First-principles data

compound; symmetry; system; method; surface energy [J/m2]
Ta2PtPd4; C2/m; (001) surface, 12.6 Å film; MACE-MPA-0 (machine-learned potential); 2.11